DFT results

Compound  Space group  Functional  Bulk modulus [GPa]
Mg6SiGe3  Cm  SevenNet-l3i5 (machine-learned potential)  53